Computed values

r²SCAN run on TbVO2(SeO3)2 in P21/m finished: average partial charge on terbium by Bader partitioning = 2.31 e, average partial charge on vanadium by Bader partitioning = 2.33 e, average partial charge on selenium by Bader partitioning = 2.13 e, average partial charge on oxygen by Bader partitioning = -1.11 e